DFT results

| formula | symmetry | functional | average distance d_avg from Hf to the 14 nearest atoms [angstrom] |
|---|---|---|---|
| triclinic Hf3Ru2Ti5 | P1 | r2SCAN | 3.050 |